formula	case	theory	remark	result
reaction of H₃PO₄ with GeF₃–OSiH₃ (model compound for oxidized SiGe) that cleaves the Ge–O linkage in aqueous solution	associative attack at 1 molar etchant, with 3 more water molecules included explicitly	LC-ωPBE-D3(BJ)/SMD//B3LYP-D4	this method missed its lab check	Gibbs energy barrier at 25 °C (largest rise from the reactants or any minimum reached first) 51.9 kJ/mol; log10 of the Eyring rate per bond in s⁻¹ (25 °C, 1 mol/L of etchant) 3.7
aqueous Ge–H oxidation of GeF₃-H with peracetic acid as the oxidant	3 additional explicit water molecules, 1 M etchant, stepwise oxidation	PBE0-D3(BJ)/SMD//B3LYP-D4	this method missed its lab check; ωB97M-V's barriers for Ge and SiGe are far above those from measured etch rates	Gibbs energy barrier at 25 °C (largest rise from the reactants or any minimum reached first) 91.4 kJ/mol; log10 of the Eyring rate per bond in s⁻¹ (25 °C, 1 mol/L of etchant) -3.2
the aqueous cleavage of the Si-O bond of SiF3-OSi(OH)2F (a cluster model of SiO2) by OH⁻	3 further explicit waters, etchant at 1 mol/L, an alternative to the lowest path found, associative path	ωB97M-V/SMD//B3LYP-D4	this method missed its lab check; the vibrations don't confirm a saddle	Gibbs energy barrier at 25 °C (largest rise from the reactants or any minimum reached first) 70.3 kJ/mol
HCl-induced splitting of Ge(OH)F₂-OGe(OH)₃ (GeO₂ model cluster) at its Ge–O bond under aqueous conditions	extra explicit H2O: 3, etchant: 1 mol/L, preassociated, mechanism: associative	PBE0-D3(BJ)/SMD//B3LYP-D4	this method missed its lab check	Gibbs energy barrier at 25 °C (largest rise from the reactants or any minimum reached first) 31.5 kJ/mol; log10 of the Eyring rate per bond in s⁻¹ (25 °C, 1 mol/L of preassociated etchant) 7.3
Ge–H oxidation reaction between the germanium model cluster GeH(GeH₃)₂-H and H₂O₂ in water	2 additional explicit water molecules, 1 M etchant, single-step oxidation	LC-ωPBE-D3(BJ)/SMD//B3LYP-D4	this method missed its lab check; B3LYP-D4 and ωB97M-V disagree, so the saddle may be misplaced; ωB97M-V's barriers for Ge and SiGe are far above those from measured etch rates	Gibbs energy barrier at 25 °C (largest rise from the reactants or any minimum reached first) 181.8 kJ/mol; log10 of the Eyring rate per bond in s⁻¹ (25 °C, 1 mol/L of etchant) -19.1
rupture of the Si–N bond of Si(NHSiH₃)₃-NH₂ (a molecular model of silicon nitride) by a water molecule aided by the H₂PO₄⁻ anion under aqueous conditions	associative attack at 1 molar etchant, with 3 more water molecules included explicitly	ωB97M-V/SMD//B3LYP-D4	this method missed its lab check; ωB97M-V's Si-N barriers are far below those from measured etch rates	Gibbs energy barrier at 25 °C (largest rise from the reactants or any minimum reached first, even off the path) 59.5 kJ/mol; log10 of the Eyring rate per bond in s⁻¹ (25 °C, 1 mol/L of etchant) 2.4; log10 of the second-order Eyring rate constant per bond in L mol⁻¹ s⁻¹ (25 °C, dilute limit) 4.6
aqueous oxidation of the Si-H bond of Si(OSiH3)3-H (a cluster model of silicon's native oxide) by H2O2 with H3O⁺	3 further explicit waters, etchant at 1 mol/L, its parts already together, an alternative to the lowest path found, one-step oxidation	ωB97M-V/SMD//B3LYP-D4	this method missed its lab check	Gibbs energy barrier at 25 °C (largest rise from the reactants or any minimum reached first) 131.1 kJ/mol
hydrolytic Si–O cleavage facilitated by aqueous F⁻ in a Si(OSiH₃)(OH)₂-OSiH₃ cluster representing SiO₂	associative attack at 1 molar etchant, with 3 more water molecules included explicitly	PBE0-D3(BJ)/SMD//B3LYP-D4	this method missed its lab check	Gibbs energy barrier at 25 °C (largest rise from the reactants or any minimum reached first) 73.7 kJ/mol; log10 of the Eyring rate per bond in s⁻¹ (25 °C, 1 mol/L of etchant) -0.1
NH₃-induced splitting of Si(OSiH₃)₂(OH)-OSiH₃ (SiO₂ model cluster) at its Si–O bond under aqueous conditions	associative attack at 1 molar etchant, with 3 more water molecules included explicitly	PBE0-D3(BJ)/SMD//B3LYP-D4	this method missed its lab check	Gibbs energy barrier at 25 °C (largest rise from the reactants or any minimum reached first) 112.4 kJ/mol; log10 of the Eyring rate per bond in s⁻¹ (25 °C, 1 mol/L of etchant) -6.9
Ge-Si bond oxidation in an aqueous medium with ClO⁻ as the oxidant (SiGe represented by a GeH₂(SiH₃)-SiH₃ cluster)	3 additional explicit water molecules, 1 M etchant, stepwise oxidation, alternative to the lowest pathway found	ωB97M-V/C-PCM//B3LYP-D4	this method missed its lab check; ωB97M-V's barriers for Ge and SiGe are far above those from measured etch rates	Gibbs energy barrier at 25 °C (largest rise from the reactants or any minimum reached first) 54.2 kJ/mol
aqueous-phase oxidation by peroxyacetic acid of the Si-Si bond in silicon modeled as a SiH₂(OH)-SiH₂SiH₃ cluster	3 additional explicit water molecules, 1 M etchant, stepwise oxidation	PBE0-D3(BJ)/SMD//B3LYP-D4	this method missed its lab check	Gibbs energy barrier at 25 °C (largest rise from the reactants or any minimum reached first) 75.4 kJ/mol; log10 of the Eyring rate per bond in s⁻¹ (25 °C, 1 mol/L of etchant) -0.4
aqueous cleavage of the Sn-O bond of Sn(OH)3-OZn(OH)(H2O)2 (a cluster model of an oxide of In, Ga, Zn or Sn, such as IGZO or ITO) by water	hydrolyzed in pure water, 3 more waters included explicitly	ωB97M-V/C-PCM//B3LYP-D4	this method missed its lab check; the metal has fewer neighbors than in many solids, so may react far more easily than its film; the metal may hold too few waters; ωB97M-V's barriers on metals are below measured ones; forms with a further bridge, which can be much lower, were left out	Gibbs energy barrier at 25 °C (largest rise from the reactants or any minimum reached first) 53.0 kJ/mol; log10 of the Eyring rate per bond in s⁻¹ (25 °C, in pure water) 3.5
aqueous cleavage of the Si-O bond of SiF3-OSO2OH (a cluster model of SiO2 in sulfuric acid) by acid hydrolysis with H3O⁺	associative attack at 1 molar etchant, with 3 more water molecules included explicitly	ωB97M-V/C-PCM//B3LYP-D4	this method missed its lab check; a lower path may exist; probably too high, as the hydronium must stay beside the bond	Gibbs energy barrier at 25 °C (largest rise from the reactants or any minimum reached first) 51.0 kJ/mol; log10 of the Eyring rate per bond in s⁻¹ (25 °C, 1 mol/L of etchant) 3.9
acid hydrolysis of the Si–N bond in the silicon nitride cluster model Si(NHSiH₃)₃-NH₂ by H₃O⁺ in aqueous solution	associative attack at 1 molar etchant, with 3 more water molecules included explicitly	PBE0-D3(BJ)/SMD//B3LYP-D4	this method missed its lab check; ωB97M-V's Si-N barriers are far below those from measured etch rates	Gibbs energy barrier at 25 °C (largest rise from the reactants or any minimum reached first) 37.4 kJ/mol; log10 of the Eyring rate per bond in s⁻¹ (25 °C, 1 mol/L of etchant) 6.2
the aqueous cleavage of the Sn-O bond of Sn(OH)3-OGa(OH)2(H2O) (a cluster model of an oxide of In, Ga, Zn or Sn, such as IGZO or ITO) by HCl	3 further explicit waters, etchant at 1 mol/L, its parts already together, a path on which the metal first binds the new group	PBE0-D3(BJ)/SMD//B3LYP-D4	this method missed its lab check; the metal has fewer neighbors than in many solids, so may react far more easily than its film; the metal may hold too few waters; ωB97M-V's barriers on metals are below measured ones; forms with a further bridge, which can be much lower, were left out	Gibbs energy barrier at 25 °C (largest rise from the reactants or any minimum reached first) 43.5 kJ/mol; log10 of the Eyring rate per bond in s⁻¹ (25 °C, 1 mol/L of preassociated etchant) 5.2
the aqueous cleavage of the Si-N bond of Si(NH2)2(OH)-NHSiH3 (a cluster model of silicon nitride) by H2SO4	3 further explicit waters, etchant at 1 mol/L, its parts already together, associative path	LC-ωPBE-D3(BJ)/SMD//B3LYP-D4	this method missed its lab check; probably overstates the barrier, as another protonated group would leave first; ωB97M-V's Si-N barriers are far below those from measured etch rates	Gibbs energy barrier at 25 °C (largest rise from the reactants or any minimum reached first) 34.7 kJ/mol; log10 of the Eyring rate per bond in s⁻¹ (25 °C, 1 mol/L of preassociated etchant) 6.7